With PET-MAD (a learned potential), we obtain for the Σ3(111) GB in Cu with interstitial O (site 2) and a vacancy at the large-volume site, in a 3× supercell a segregation energy per defect of -0.316 eV, a boundary energy of 0.556 J/m² and an excess volume of 0.730 Å.